Computed values

Sulfur-site phosphorus (PS) in CaCu$_{2}$GeS$_{4}$ (I-42m) (1 in every 16 substituted) was studied in PBEsol, where its net spin magnetic moment per cell equals 0.977 μ_B and its largest atomic spin magnetic moment equals 0.129 μ_B.
Within LDA, a neutral magnesium monovacancy (VMg) in MgZnO$_{2}$ (Pmc2$_{1}$) (supercell size: 32 atoms) is found to have a net spin magnetic moment per cell of 2 μ_B and a largest atomic spin magnetic moment of 0.365 μ_B.
A zinc substitutional on boron in h-BN (P6$_{3}$/mmc) (site fraction 1/24) was studied in rVV10, where its net spin magnetic moment per cell equals 1 μ_B and its largest atomic spin magnetic moment equals 0.142 μ_B.
Tellurium-site lithium (LiTe) in paratellurite (TeO$_{2}$) (6.25% Li-doped) was studied in r2SCAN, where its net spin magnetic moment per cell equals 1 μ_B and its largest atomic spin magnetic moment equals 0.182 μ_B.
A neutral Cu vacancy in BaCu2GeS4 (P3121) (24-atom cell) was studied in rev-vdW-DF2 (remark: doubtful), where its net spin magnetic moment per cell equals 0.276 μ_B and its largest atomic spin magnetic moment equals 0.044 μ_B.
Manganese-site zinc (ZnMn) in Rb$_{2}$NaMnF$_{6}$ (I4/mmm) (1 in every 4 substituted) was studied in N12, where its net spin magnetic moment per cell equals 11 μ_B and its largest atomic spin magnetic moment equals 3.361 μ_B.
Within optB86b-vdW, a neutral cadmium monovacancy (VCd) in Mg$_{3}$Cd$_{2}$ZnTe$_{6}$ (P-4m2) (supercell size: 48 atoms) (remark: doubtful) is found to have a net spin magnetic moment per cell of 0.129 μ_B and a largest atomic spin magnetic moment of 0.034 μ_B.
A neutral bromine monovacancy (VBr) (4-fold site) in Li$_{2}$FeBr$_{4}$ (Cmmm) (supercell size: 28 atoms) was studied in r2SCAN+rVV10, where its net spin magnetic moment per cell equals 15 μ_B.
Within MS0, Ti substituting for In in In2Si2O7 (C2/m) (1 in 8) is found to have a net spin magnetic moment per cell of 1 μ_B and a largest atomic spin magnetic moment of 0.898 μ_B.
Within HISS, zinc-site indium (InZn) in ZnAl$_{2}$Te$_{4}$ (P-42m) (1 in every 4 substituted) (remark: doubtful) is found to have a net spin magnetic moment per cell of 0.500 μ_B and a largest atomic spin magnetic moment of 0.130 μ_B.
Within N12, silver-site cobalt (CoAg) in AgNCO (P2$_{1}$/m) (1 in every 8 substituted) is found to have a net spin magnetic moment per cell of 2 μ_B and a largest atomic spin magnetic moment of 1.847 μ_B.
Within r2SCAN+rVV10, copper-site rhenium (ReCu) in stannite-type Cu$_{2}$ZnSnS$_{4}$ (1 in every 8 substituted) (remark: doubtful: the moment doesn't fit the electron count, so bands are partly filled on this k-mesh) is found to have a net spin magnetic moment per cell of 0.757 μ_B and a largest atomic spin magnetic moment of 0.278 μ_B.
Within r2SCAN+D3(BJ), the point defect Ge_P in montebrasite (LiHAlPO5) (1 of 4 replaced) is found to have a net spin magnetic moment per cell of 1 μ_B and a largest atomic spin magnetic moment of 0.480 μ_B.
A neutral manganese monovacancy (VMn) in MnBr$_{2}$ (P6$_{3}$mc) (supercell size: 24 atoms) was studied in r2SCAN-L, where its net spin magnetic moment per cell equals 33 μ_B and its largest atomic spin magnetic moment equals 4.492 μ_B.
A neutral barium monovacancy (VBa) in BaMgO$_{2}$ (P3$_{1}$21) (supercell size: 36 atoms) was studied in mBEEF, where its net spin magnetic moment per cell equals 2 μ_B and its largest atomic spin magnetic moment equals 0.311 μ_B.
Oxygen-site fluorine (FO) (5-fold site) in MgLa$_{2}$TiO$_{6}$ (C2/m) (1 in every 18 substituted) was studied in r2SCAN, where its net spin magnetic moment per cell equals 1 μ_B and its largest atomic spin magnetic moment equals 0.245 μ_B.
Pb substituting for Ga (site 4 of 5) in In3Ga5Se8 (P3m1) (1 in 15) was studied in r2SCAN+D3(BJ) (remark: doubtful), where its net spin magnetic moment per cell equals 0.333 μ_B and its largest atomic spin magnetic moment equals 0.046 μ_B.
A neutral phosphorus-on-indium antisite defect (PIn) (site 2 of 3) in In$_{3}$GaP$_{4}$ (I2$_{1}$2$_{1}$2$_{1}$) (supercell size: 32 atoms) was studied in r2SCAN (remark: doubtful), where its net spin magnetic moment per cell equals 0.221 μ_B and its largest atomic spin magnetic moment equals 0.027 μ_B.
Within r2SCAN+D3(BJ), Ca substituting for Y in NaYPO4F (C2/m) (1 in 4) is found to have a net spin magnetic moment per cell of 1 μ_B and a largest atomic spin magnetic moment of 0.104 μ_B.
Within r2SCAN+D4, a neutral phosphorus monovacancy (VP) (next to 1 Al and 3 Ga) in Ga$_{2}$Al$_{2}$NP$_{3}$ (R3m) (supercell size: 32 atoms) (remark: doubtful) is found to have a net spin magnetic moment per cell of 0.250 μ_B and a largest atomic spin magnetic moment of 0.028 μ_B.
Within r2SCAN+D3(BJ), a neutral oxygen monovacancy (VO) (site 2 of 3) in double perovskite LiLa$_{2}$ReO$_{6}$ (supercell size: 40 atoms) is found to have a net spin magnetic moment per cell of 10 μ_B and a largest atomic spin magnetic moment of 1.525 μ_B.
Within PBEsol, oxygen-site phosphorus (PO) (6-fold site) in Na$_{4}$NpO$_{5}$ (I4/m) (1 in every 20 substituted) is found to have a net spin magnetic moment per cell of 3 μ_B and a largest atomic spin magnetic moment of 0.918 μ_B.
Within HSEsol, a neutral oxygen monovacancy (VO) (next to 1 Fe and 1 Ti) in Sr$_{3}$TiFe$_{2}$O$_{9}$ (P-3m1) (supercell size: 45 atoms) is found to have a net spin magnetic moment per cell of 26 μ_B and a largest atomic spin magnetic moment of 3.939 μ_B.
Ge substituting for Ga in GaVO4 (Cmcm) (1 in 6) was studied in WC, where its net spin magnetic moment per cell equals 0.998 μ_B and its largest atomic spin magnetic moment equals 0.235 μ_B.
A neutral Cl vacancy in Rb2KRhCl6 (P-3m1) (30-atom cell) was studied in r2SCAN+D3(BJ)-ATM, where its net spin magnetic moment per cell equals 1 μ_B and its largest atomic spin magnetic moment equals 0.719 μ_B.
Within r2SCAN, Sb substituting for Se in BaSrSe2O6 (R-3) (1 in 8) is found to have a net spin magnetic moment per cell of 1 μ_B.
Nickel-site rhenium (ReNi) in Ba$_{3}$NiO$_{4}$ (R-3c) (1 in every 4 substituted) was studied in r2SCAN, where its net spin magnetic moment per cell equals 7 μ_B and its largest atomic spin magnetic moment equals 1.305 μ_B.
Within optPBE-vdW, Rh substituting for W in WO3 (P4/nmm) (1 in 8) is found to have a net spin magnetic moment per cell of 2.999 μ_B and a largest atomic spin magnetic moment of 0.893 μ_B.
Vanadium-site niobium (Nb$_{\mathrm{V}}$) in trirutile Ta$_{2}$VO$_{6}$ (1 in every 4 substituted) was studied in GAM (remark: not the ground state), where its net spin magnetic moment per cell equals 8.009 μ_B and its largest atomic spin magnetic moment equals 2.467 μ_B.
Within BEEF-vdW, oxygen-site selenium (SeO) in spinel GeCu$_{2}$O$_{4}$ (I4$_{1}$/amd) (1 in every 16 substituted) is found to have a net spin magnetic moment per cell of 0.012 μ_B and a largest atomic spin magnetic moment of 0.548 μ_B.
Sulfur-site arsenic (AsS) in KMgCuS$_{2}$ (P-1) (1 in every 12 substituted) was studied in PBEsol (remark: doubtful: it relaxed to a cell whose proportions differ from the given one's by over 8%), where its net spin magnetic moment per cell equals 1 μ_B and its largest atomic spin magnetic moment equals 0.185 μ_B.
A neutral fluorine monovacancy (VF) (next to 2 Li and 2 Mn) in Li$_{2}$MnF$_{5}$ (C2/c) (supercell size: 32 atoms) was studied in PBEsol (remark: doubtful), where its net spin magnetic moment per cell equals 0.056 μ_B and its largest atomic spin magnetic moment equals 3.555 μ_B.